| crystal | symmetry | system | functional | P Bader charge [e] | Bader atomic volume of phosphorus [Å3] |
|---|---|---|---|---|---|
| RhAl | #221 | V_Al–P complex, P adjacent to 8 Rh and 6 Al | r²SCAN | -0.16 | 12.7 |